formula & space group & functional & B$_0$ [GPa] & experiment \\
\hline
Pt2Cu3 & R-3m & r²SCAN & 207 & - \\
magnesium & Fm$\bar{3}$m, No. 225 & r²SCAN+rVV10 & 39 & Mg (P63/mmc): bulk modulus 36.9 GPa \\
Ba$_3$Hf$_2$Se$_7$ & I4/mmm, No. 139 & r²SCAN+rVV10 & 59 & - \\
YNbSi & P4/nmm, No. 129 & r²SCAN & 107 & - \\
molybdenum(III) oxide & R$\bar{3}$c, No. 167 & r²SCAN+U & 196 & - \\
Ti6GaSb & Amm2 & r²SCAN & 121 & - \\
CdSiP2 & I-42d & r²SCAN & 84 & bulk modulus 97 GPa (chalcopyrite) \\
ullmannite-type BiIrSe & - & r²SCAN & 128 & - \\